With r2SCAN, we obtain for hole self-trapping in monoclinic hafnium oxide [P2₁/c, #14] a polaron binding energy of 0.40 eV, a level energy relative to the VBM (E − E_VBM) of 1.34 eV, an energy cost of the lattice distortion of 0.94 eV and a hopping barrier of 0.07 eV.

With r²SCAN+rVV10 with HSE06 band edges, we obtain for Se vacancy in AgGa2AsSe2 [I-4m2] a number of singly occupied orbitals in the 0 charge state of 0.00 and a number of singly occupied orbitals in the -1 charge state of 1.

With r²SCAN+rVV10, we obtain for a (101̄)-oriented C₁₆H₁₅CdClN₂O₂S surface [P1̄, #2] (H termination above H (out of CH₂), S, C, half a layer of C, H, CH (out of CH₂), CH and C) a shift of the outer H atoms toward the vacuum, relative to the slab midplane of 0.21 angstrom.

With r²SCAN+U+rVV10, we obtain for a (110)-oriented (NH₄)₂VOF₄ surface [Pna2₁, #33] (H (out of NH₂O) termination above NHO (out of NH₂O) and HF) a shift of the outer H atoms toward the vacuum, relative to the slab midplane of -0.24 angstrom.

Calculations on a (110)-oriented CoIr₄ surface [I4/m, #87] (half a layer of Co termination above Ir) with r2SCAN yield a γ_surf of 3.1 J/m^2.

Calculations on a lanthanum dopant on a strontium site (La_Sr) in Sr₃AlP₃ [Cmce, #64] (at (0.18, 0.18, 0.87), Wyckoff 16g, synthesis conditions most conducive to this defect) with r²SCAN+rVV10 with HSE06 band edges yield a defect formation energy with EF halfway between the VBM and CBM of 0.08 eV.

Calculations on an oxygen monovacancy (V_O) in low quartz (silica) with r2SCAN (remark: at or just beyond a band edge in HSE06) yield a double acceptor level (1-/2-) above Ev of 7.24 eV.

With r²SCAN with HSE06 band edges, we obtain for a fluorine monovacancy (V_F) in cryolite-type sodium hexafluoroscandate (4e Wyckoff site, (x, y, z) = (0.15, 0.18, 0.45)) a donor level (1+/0) above Ev of 7.36 eV, a donor level (1+/0) below Ec of 1.97 eV, an acceptor level (0/1-) above Ev of 8.33 eV and an acceptor level (0/1-) below Ec of 1.00 eV.

Calculations on a (110)-oriented ordered In₀.₇₅Al₀.₂₅P surface [P4̄3m, #215] (P termination above 2 In, from the bulk band edges) with HSE06 yield an E_vac − E_VBM of 5.7 eV.

Calculations on a phosphorus dopant on a silicon site adjacent to hydrogen at an interstitial site (P_Si–Hᵢ) in hafnon (hafnium silicate) with r2SCAN (remark: some electrons of P_Si–H_i(-4) may be the host's own; the host may rearrange around P_Si–H_i(-6); some electrons of P_Si–H_i(-6) may be the host's own; P_Si–H_i(-6) may not be converged) yield a transition level (4-/6-) above Ev of 5.97 eV.

Calculations on BaGdCo₂O₅ [P4/mmm, #123] with r²SCAN+U yield an atomic volume of 13 Å^3/atom.

Calculations on the (010) surface plane of yttrium(III) selenide (Y₂Se₃) [Fddd, #70] (Y₂Se₃ termination above Y₂Se₃, from the bulk band edges) with HSE06 yield an E_vac − E_VBM of 5.8 eV.